Computed values

Within RPBE adsorption energies and vibrations in a desorption rate by detailed balance, Ru(0001)-supported Pt3Ge with an applied strain of −2% at 150 °C is found to have a temperature of desorption of 200 K.